Simulation summary

Formula, Space group, System, Theory, Remark, Result, expt.
Fe3CrO6, #206, "double counting: following, kelvin: 600", "PBEsol+DMFT at 600 K, paramagnetic", -, "Eg (DMFT, paramagnetic) 2.3 eV; maximum single-axis long-lived local moment of the paramagnetic phase from DMFT 4.73 Bohr magnetons; largest equal-time local moment ⟨m_z²⟩^(1/2) from dynamical mean-field theory (DMFT) 4.75 Bohr magnetons", -
La2Mg2Ni2N5, P-3m1, -, "the learned potential PET-OMATPES, at its own relaxed structure and not DFT's", -, MLIP-relaxed volume 16.24 A^3/atom; ML-potential energy of formation for structures optimised with the same potential -0.658 eV per atom; energy relative to competing phases from a machine-learning potential at its own optimized geometries 193 meV per atom, -
NaCl-type barium sulphide, -, -, r2SCAN+rVV10, -, ρ 4.31 g/cm3; energy relative to the most stable decomposition products -327 meV per atom; cohesive energy 5.10 eV per atom, "density = 4.25 g/cm³, cohesive energy = 218 kcal/mol"
CuCF6, #4, -, r2SCAN+rVV10, -, calculated smallest direct gap 1.66 eV, -
PtGaTaTe5, #12, -, r2SCAN+rVV10, the magnetic order is undecided, largest local moment 0.35 Bohr magnetons; spontaneous magnetization 0.02 T; abs((N_↑ − N_↓)/(N_↑ + N_↓)) at EF 16 %; magnetic energy difference ΔE = E_other − EFM (lowest-energy other order) 0.0 meV per magnetic atom, -
Ru3Te5, #36, -, r2SCAN+rVV10, -, ΔEf -0.30 eV per atom, -
Zr2S5, #12, -, r2SCAN+rVV10, -, volume per atom 21.6 A^3/atom, -
RbMnP, #139, -, r2SCAN+rVV10, -, ρ 2.96 g/cm3; cohesive energy 3.25 eV per atom; electronic density of states at the Fermi level N(EF) 0.354 per eV per atom, -
BeAl2Sn2N4, #11, -, r2SCAN+rVV10, -, volume per atom 12.9 A^3/atom, -
ferric selenide, #15, -, HSE06, -, calculated band gap 1.57 eV, -
V12Ni3Ga4N4S, #146, "(11-20) face, ISPIN = 1", r2SCAN, -, surface energy 2.29 J/m2, -
BaAcMgNbO6, #216, -, r2SCAN, -, volume per atom 13.3 A^3/atom, -